{"formula": "reduced-density amorphous InGaZnO4 (ρ = 5.53 g cm⁻³)", "case": "In atom (neighbours O at 2.04, 2.07, 2.15 and 2.16 Å; nearest metal Ga at 3.10 Å; 2.19 Å from the defect) at an O vacancy (charge +1; the missing O was bonded to 2 In and 1 Ga; nearest metals In at 2.0 Å, In at 2.2 Å, Ga at 2.8 Å, Zn at 3.8 Å and Zn at 4.0 Å)", "xc": "LAK on r2SCAN geometries", "remark": "a learned potential made the glass; this form is never the stable one in HSE06", "l = 0 component of the spin population in the atom's PAW augmentation sphere [electrons]": 0.021, "spin-up minus spin-down p occupancy of the atom's PAW sphere [electrons]": 0.026, "d component of the site-projected spin magnetisation (PAW sphere) [electrons]": 0.012}